Simulation summary

Calculations on SiI₃CH₃(ads) → CH₃(ads) + SiI₃(ads) on Si-terminated t-MoSi₂(112) with harmonic transition-state theory on RPBE//rev-vdW-DF2 (remark: the surface itself rearranges; only an estimate, as no saddle converged; further bonds break past the saddle) yield a log10 of the backward rate constant in s⁻¹ (300 °C, per site at unit coverages) of -4.3 and a log10 of the reaction probability per collision from the gas (300 °C) of -13.7.
With rev-vdW-DF2//r2SCAN+rVV10, we obtain for the reaction GeH2(g) → GeH2* (addition to dangling bonds; the Ge atom bridges the two sites) at the two atoms of the upper terrace's last dimer (bare Si and bare Si) on 2×1-reconstructed Si(001) with rebonded SB steps, otherwise H-terminated (A = 4.73 nm² per surface cell) (remark: not checked against measurements) a reaction energy (from the separated reactants to the product) of -2.80 eV.
With r2SCAN meta-GGA, we obtain for a Ga atom (with a share of the trapped electrons; neighbours O at 1.86, 1.89 and 1.97 Å; nearest metal Zn at 2.49 Å; 1.37 Å from the defect) at an O vacancy (charge 0; the missing O was bonded to 1 In, 1 Ga and 1 Zn; nearest metals Ga at 1.4 Å, Zn at 1.8 Å, In at 2.2 Å, Zn at 3.0 Å and In at 3.5 Å) in amorphous InGaZnO4 of low density (5.24 g/cm³) (remark: not checked against measurements; a learned potential made the glass; with the core hole its sign may differ) an initial-state Ga 1s binding-energy shift (relative to its element's mean in the defect-free film) of -0.09 eV and an initial-state Ga 1s binding-energy shift (relative to the same atom without the defect) of 0.15 eV.
With r2SCAN+rVV10, we obtain for zinc blende ZnO with Li on 4.17% of the cation sites and Ga on 4.17% of the cation sites (stress-free, one quasi-random Zn44Li2Ga2O48 cell) an effective coordination number of O of 4.0 and a mean bond length of O of 1.958 Å.
Calculations on polar orthorhombic ZrO₂ whose cation sites are 12.5% Al and 6.25% Ti, with 3.12% of the O sites vacant to compensate (no applied stress, Zr₂₆Al₄Ti₂O₆₂ quasirandom supercell (one configuration), homogeneous reversal via polar-spacer layer interchange) with DFT (PBEsol) (remark: the same calculation in r2SCAN+rVV10 missed its lab check; real films switch at far lower fields) yield an intrinsic coercive field from the path's steepest slope (forward) of 7.6 MV/cm and an intrinsic coercive field from the path's steepest slope (backward) of 7.0 MV/cm.
With r2SCAN with semicore states, we obtain for an O atom (bonded to 2 In and 2 Zn at 1.92 to 2.27 Å) in In-Ga-Zn oxide (amorphous, 4:2:3 metal atomic ratio) (defect-free, melt-quenched sample 4) (remark: such values missed their lab check; a learned potential made the glass; the sign means little, as η is near 1) a quadrupole coupling C_Q of ¹⁷O of -2.51 MHz.
Calculations on the reaction Ga(CH3)2* → GaCH3* + CH3* (decomposition of an adsorbed fragment; the group's CH3 moves to a surface Ga atom that is two bonds from its site, and its Ga atom bonds to a surface As atom that is bonded to its site) at a threefold atom at the trench's edge and the dimer atom that it bears (Ga-CH3 and As-Ga(CH3)2) on otherwise bare β2(2×4)-reconstructed GaAs(001) surface (A = 2.55 nm² per surface cell) with transition-state theory on rev-vdW-DF2//r2SCAN+rVV10 (remark: r2SCAN+rVV10 missed its lab check on barriers; the surface rearranged as it relaxed) yield a log10 of the rate constant of crossing the barrier in s⁻¹ (400 °C) of 3.5, a log10 of the rate constant of crossing the barrier in s⁻¹ (550 °C) of 5.1 and a log10 of the rate constant of crossing the barrier in s⁻¹ (700 °C) of 6.2.
Calculations on a Ga atom (bonded to 5 O; 3.67 Å from the defect) at an O vacancy (charge 0; the missing O was bonded to 1 In and 3 Ga; nearest metals Ga at 1.3 Å, In at 2.2 Å, Ga at 2.4 Å, Ga at 3.0 Å and In at 3.5 Å) in amorphous indium gallium oxide with an atomic In:Ga ratio of 1:5 with LAK on r2SCAN geometries (remark: such values missed their lab check; a learned potential made the glass) yield a quadrupole coupling C_Q of ⁷¹Ga of -20.0 MHz.
With r2SCAN meta-GGA, we obtain for substitutional hydrogen on an oxygen site, H_O, in amorphous indium gallium zinc oxide (In:Ga:Zn = 1:4:1) (H attached to Ga (1.60 Å) and a second Ga (2.09 Å), 2.40 Å from the closest O, charge state q = +1) (remark: a learned potential made the glass; this method's wavenumbers just missed their lab check) a highest harmonic wavenumber of H of 1729 cm-1 and a Bader charge of H of -0.46 e.
With transition-state theory on optB88-vdW//r2SCAN+rVV10, we obtain for TiCl4 adsorbed on a full inhibitor layer of acetic acid (bound by AcOH + NH2* → C2H3O2* + NH3; 4.3 per nm²) on amorphous Si₃N₄ with 4.3 NH₂ and 4.3 NH per 100 Å² of surface (A = 1.16 nm² per cell) (remark: not checked against measurements; one patch of a glass that a learned potential made; the slab has a lower form; with estimated vibrations) a Arrhenius activation energy of molecular desorption (250 °C) of 1.07 eV, a log10 of the rate constant of molecular desorption in s⁻¹ (150 °C) of 4.8, a log10 of the rate constant of molecular desorption in s⁻¹ (250 °C) of 7.3 and a log10 of the rate constant of molecular desorption in s⁻¹ (350 °C) of 8.9.
Calculations on loss of one H atom from adsorbed CHCHC to the surface, forming CCHC* and H*, on Al-terminated Al₃Ti(110) with optB88-vdW//rev-vdW-DF2 (remark: the same calculation in rev-vdW-DF2 missed its lab check) yield an activation barrier from the adsorbed reactant of 1.07 eV.
With rev-vdW-DF2 with HSE06 band edges, we obtain for a substitutional Bi impurity at the In site (BiIn) in zinc-blende indium arsenide (space group F4̄3m, no. 216) (each chemical potential set to the energy per atom of the pure element) (remark: a lower state may be missing; not checked against measurements) a formation energy with Fermi level in mid gap of 1.26 eV and a most stable charge with Fermi level in mid gap of 1 e.
With rev-vdW-DF2, we obtain for an ordered monolayer of the carboxylic acid C9H18O2 (R-COOH → RCOO* + H*, R = octyl, H* on a surface anion) on bare monoclinic HfO₂(1̄11) substrate (packing density 4.58 molecules/nm², 2 per supercell) (remark: this kind of calculation missed its lab check) a monolayer thickness (from the uncoated surface's top atom to the molecules', not counting H) of 9.4 Å.
With rev-vdW-DF2 with HSE06 band edges, we obtain for a substitutional Ni impurity at the Al site (NiAl) in ordered In₀.₇₅Al₀.₂₅As (space group P4̄3m, no. 215) (ordered alloy, chemical potentials referenced to the elemental phases) (remark: not checked against measurements) a formation energy with Fermi level in mid gap of 2.05 eV and a most stable charge with Fermi level in mid gap of 0.00 e.
Calculations on the reaction RuO2(OH)(μ-O)* + H2 → RuHO2(μ-O)* + H2O on methylated amorphous SiO2 (a model of SiOCH), with 2.8 Si-CH3 and 1.4 OH per nm², carrying the product of C-H* + RuO4 → C-(RuO4·H)* (1.45 nm² supercell, gas pressure 10 Pa) with transition-state theory on r2SCAN+rVV10 (remark: not checked against measurements; one patch of a glass that a learned potential made; the slab may have a lower form; with estimated vibrations) yield a log10 of the net rate per site in s⁻¹, ignoring competing reactions (150 °C) of -13.0, a log10 of the net rate per site in s⁻¹, ignoring competing reactions (250 °C) of -10.0, a log10 of the net rate per site in s⁻¹, ignoring competing reactions (350 °C) of -8.0 and a log10 of the net rate per site in s⁻¹, ignoring competing reactions (450 °C) of -6.5.
Calculations on a free-standing (010) film of 6 cation layers cut from monoclinic (P21/c) Hf0.5Zr0.5O2 (Hf and Zr in alternate planes, with 1 × (O replaced by 2 Cl) on each face per 27 Å² cell) with r2SCAN on r2SCAN+rVV10 geometries (remark: not checked against measurements) yield a surface energy (mean of both faces, relative to the crystal and free HCl and H2O at 0 K) of 1.16 J/m2, an energy relative to the bulk monoclinic (P21/c) phase and free HCl and H2O at 0 K of 319.1 meV per cation, an energy change from the bare film (per O replaced by 2 Cl, taking up HCl and giving off H2O, negative if favorable) of -0.513 eV and a magnitude of the difference between its faces' vacuum levels of 0.40 eV.